Computed values

Compound; Space group; Theory; Largest long-lived d-shell local moment in the paramagnetic state [μB]; Largest instantaneous d-shell magnetic moment [μB]
MnPt3Ni12; P4/mmm; PBEsol+DMFT; 3.472; 3.646